First-principles data

[DD-RSH-CAM] InAl₇N₈ in No. 8, magnesium substitutional on indium (Mg_In), ordered phase of the alloy (remark: a further charge may be stable; this method missed its lab check): highest stable charge state = 0.00 e, minimum stable charge state = -1 e
[HSE06] 2H-MoTe2 in P63/mmc, In on Mo's site (remark: not checked against measurements): highest stable charge state = 1 e
[r2SCAN+rVV10 with HSE06 band edges] h-BN, aluminum interstitial (Alᵢ) (remark: a lower state may be missing; a further charge may be stable): highest stable charge state = 3 e, minimum stable charge state = -1 e
[r2SCAN with HSE06 band edges] Pb2ZrTiO6 in R3m, interstitial P (remark: a lower state may be missing): highest stable charge state = 5 e